First-principles data

| compound | symmetry | case | theory | remark | result |
|---|---|---|---|---|---|
| SnO | Pmn21 | +0.75% shear strain between [100] and [010] | rVV10 | without LO-TO splitting | highest zone-center phonon 460 cm-1 |
| LaScMo10 | I4/mmm | - | PET-OMAD-S (machine-learned potential) | - | transverse speed of sound in a polycrystal 2.689 km/s; elastic Debye temperature 351.4 K |